Simulation summary

PBE predicts that the (0001) surface of alpha-quartz BeF2 (space group P3121) (7.0 Å film) has an electron affinity of 2.77 eV.
LDA gives a 2D sheet of BiSbTe3 (space group R3m) (3 layers thick) an electron affinity of 4.69 eV.
revPBE+D3(BJ) gives a 2D sheet of MgSn2O3 (space group Cmc2_1) (2 layers thick) an electron affinity of 3.54 eV.
HSE06 gives an ordered Sc0.5Al0.5N(110) slab (space group P4/mmm) (12.9 Å thick film) an electron affinity of 1.90 eV.